Calculated properties

magnesium nickel hydride (C2/c) by DFT-r2SCAN -> optical dielectric constant calculated with r2SCAN 6.69
Rb2Te2 (Pbam) by DFT-r2SCAN -> optical dielectric constant calculated with r2SCAN 5.57
half-Heusler lithium zinc nitride by DFT-r2SCAN -> optical dielectric constant calculated with r2SCAN 6.38
BiIrSe (P213) by DFT-r2SCAN -> optical dielectric constant calculated with r2SCAN 21.05